{"formula": "tetragonal ZnP2", "case": "-2.25% uniaxial strain along [001]", "xc": "DFT (PBEsol)", "lowest q = 0 optical phonon frequency ν_opt (minus sign if imaginary) [cm-1]": 57.62}
{"formula": "LaSc5O9", "sg": "Cm", "xc": "PET-MAD-S 1.6 (machine-learned potential)", "volume per atom [Å³/atom]": 12.0}